Crystal  Space group  Functional  Mean distance from Ge to its nearest neighbour [Å]
Ge2Sb4S3Te5  Pm, No. 6  rev-vdW-DF2  2.525
SiGe3As4O2  P1, No. 1  DFT-PBEsol  1.828